Computed values

Formula  Space group  Theory  Computed bandgap [eV]
TaMoSi2P2  P4mm  vdW-DF-cx  0.00
TlPS$_3$  #71  hybrid DFT (HSE06)  2.73
YPdZn$_4$  #160  hybrid DFT (HSE06)  0.00
Pb$_3$Zr$_2$TiO$_9$  #156  hybrid DFT (HSE06)  4.03